Simulation summary

SrTiO3 (strontium titanium oxide) (space group Pm-3m), cubic perovskite structure, in tension along [110], other stresses relaxed by r2SCAN (remark: in r2SCAN the structure is unstable, or nearly so, even before it's strained; run without spin, though a magnetic state lies lower at the highest stress) => interatomic distance of the most elongated Sr-O neighbor pair at 0% strain in tension 2.762 Å, interatomic distance of the most elongated Sr-O neighbor pair at 1% strain in tension 2.790 Å, interatomic distance of the most elongated Sr-O neighbor pair at 2.5% strain in tension 2.831 Å, interatomic distance of the most elongated Sr-O neighbor pair at 5% strain in tension 2.900 Å, interatomic distance of the most elongated Sr-O neighbor pair at 7.5% strain in tension 2.969 Å, interatomic distance of the most elongated Sr-O neighbor pair at 10% strain in tension 3.038 Å